Computed values

## Be-doped polar orthorhombic ZrO$_{2}$ (Pca2₁) with Be on 6.25% of cation sites and charge-compensating vacancies on 3.12% of O sites, zero pressure, single Zr$_{30}$Be$_{2}$O$_{62}$ SQS realization, lowest switching path found with all atoms free to move independently, 32 f.u.
LDA results
remark: not checked against measurements
switching barrier: 50.8 meV per formula unit

## the gas-phase insertion SiH2Cl2 + SiH2 → SiH2ClSiH2Cl
CCSD(T)//ωB97X-D3(BJ) results
reaction enthalpy at 298 K: -212.6 kJ/mol

## a-HfO$_{2}$ (6.7 OH/nm²), reaction O-H* + Hf(NMe2)4 → O-Hf(NMe2)3* + HNMe2 (Hf(NMe2)4 = tetrakis(dimethylamido)hafnium) at a full inhibitor layer of trimethoxy(phenyl)silane (bound by SiPh(OMe)3 + H* → SiC8H11O2* + CH4O; 2.5 per nm²), less one molecule per cell,, surface cell area 1.19 nm²
optB88-vdW//r2SCAN+rVV10 results
remark: not checked against measurements; a surface atom is drawn up, over an unknown barrier; one patch of a glass that a learned potential made; the reference layer relaxed to a lower form
reaction energy (from the separated reactants to the adsorbed products): -1.25 eV
reaction energy (from the separated reactants to the separated products): -0.97 eV

## BMe3 adsorbed on bare TiN(100), associative (non-dissociative) adsorption at 0.86 nm⁻²
r2SCAN+rVV10 results
net Bader charge on the adsorbate: -0.09 e
work function change on adsorption: 0.15 eV

## short-circuited metal-ferroelectric-metal capacitor of P4mm PbTiO$_{3}$(001) with SrO-terminated SrIrO$_{3}$(001) as the metal, 17 cation planes thick, ending in TiO2, cubic perovskite SrIrO3 strained to fit the film, abrupt single-domain model, planes counted from the interface that the polarization points away from
r2SCAN+rVV10 results
remark: not checked against measurements
density of states at the Fermi level in cation plane 13: 1.4e-05 per eV per cation
density of states at the Fermi level in cation plane 14: 2.2e-05 per eV per cation
density of states at the Fermi level in cation plane 15: 0.0022 per eV per cation
density of states at the Fermi level in cation plane 16: 0.00071 per eV per cation
density of states at the Fermi level in cation plane 17: 0.011 per eV per cation

## single Hf atom on a freestanding h-BN monolayer with a tetravacancy made by removing one nitrogen atom and its three nearest neighbours
rev-vdW-DF2 on r2SCAN+rVV10 geometries results
remark: the same calculation in r2SCAN+rVV10 missed its lab check
binding energy (at its deepest site, against the free atom, positive if bound): 13.22 eV
energy relative to an adatom on the pristine sheet (at its deepest site): -12.44 eV

## amorphous multicomponent oxide with In, Ga and Zn cations in a mole ratio of 3:2:1, Ga atom (bonded to 6 O; 2.44 Å from the defect) at interstitial H (charge +1; as a hydroxyl; nearest metals Ga at 2.4 Å, In at 2.6 Å, Zn at 2.6 Å, Ga at 2.8 Å and In at 3.1 Å)
r²SCAN results
remark: not checked against measurements; a learned potential made the glass; without the cell's charged background, about 0.2 eV higher per unit of positive charge; with the core hole its sign may differ
initial-state Ga 1s binding-energy shift (relative to its element's mean in the defect-free film): -0.13 eV
initial-state Ga 1s binding-energy shift (relative to the same atom without the defect): 0.14 eV

## diamond cubic Si, Zn at a substitutional site next to a lattice vacancy, charge -1, spin 1/2, about Cs symmetry, nucleus: Si with 4 Si at 2.36 to 2.38 Å, 4.01 Å from the atom with the most spin
r2SCAN on HSE06 geometries results
net spin on the atom (in its Voronoi cell): 0.015 electrons

## reaction SiF$_{3}$-OH + H2O (Si–O cleavage, aq), 3 additional explicit water molecules, pure water, associative mechanism
DLPNO-CCSD(T)/CBS//B3LYP-D4 plus ωB97M-V/SMD solvation results
remark: this method missed its lab check; the change with temperature is unreliable
log10 of the Eyring rate per bond in s⁻¹ (80 °C, in pure water): 7.8
log10 of the Eyring rate per bond in s⁻¹ (160 °C, in pure water): 7.3

## single Ir atom on freestanding 1H-WS$_{2}$ monolayer with two adjacent S column vacancies (four S atoms missing)
HSE06+rVV10 on r2SCAN+rVV10 geometries results
remark: the same calculation in r2SCAN+rVV10 missed its lab check
binding energy (at its deepest site, against the free atom, positive if bound): 5.63 eV
energy relative to the free atom (at the transition state for passing through): -4.43 eV
energy relative to an adatom on the pristine sheet (at its deepest site): -2.94 eV
energy relative to an adatom on the pristine sheet (at the transition state for passing through): -1.75 eV

## gas-phase reaction VO(OiPr)3 → VO(OiPr)2 + OiPr
a collision-limit estimate on ωB97M-V//PBE0-D3(BJ) results
remark: not checked against measurements; unsure, as CCSD(T) disagrees
log10 of an upper bound on the high-pressure rate constant in s⁻¹ (200 °C): -15.6
log10 of an upper bound on the high-pressure rate constant in s⁻¹ (300 °C): -9.0
log10 of an upper bound on the high-pressure rate constant in s⁻¹ (400 °C): -4.4

## D513 Ni2Al3(11-20) / 7 atomic planes of Ta-terminated rock-salt TaN(111) / D513 Ni2Al3(11-20) junction, listed bottom to top, 4:16:4 surface-cell match, strain ≤ 2.1%, close-packed rows parallel
r²SCAN results
remark: an idealized interface
interlayer spacing (between the lower Ni2Al3 and the TaN): 2.19 Å
shortest Al-N distance (between the lower Ni2Al3 and the TaN): 3.53 Å
shortest Al-Ta distance (between the lower Ni2Al3 and the TaN): 2.64 Å
shortest Ni-N distance (between the lower Ni2Al3 and the TaN): 3.32 Å
shortest Ni-Ta distance (between the lower Ni2Al3 and the TaN): 2.51 Å